r²SCAN+rVV10 run on rearranged hydroxylated hexagonal La2O3(0001) surface with OH groups, after substitution of Br for 5.0 OH per nm², simulation cell with a 1.20 nm² cross-section parallel to the surface (remark: a rebuilt layer, which a real surface needn't reach; from a provisional projection) finished: average ICOHP of the Br-La bonds for added Br coordinated to 3 La = -2.16 eV, mean Br-La bond order (ICOBI) for added Br bonded to 3 La = 0.37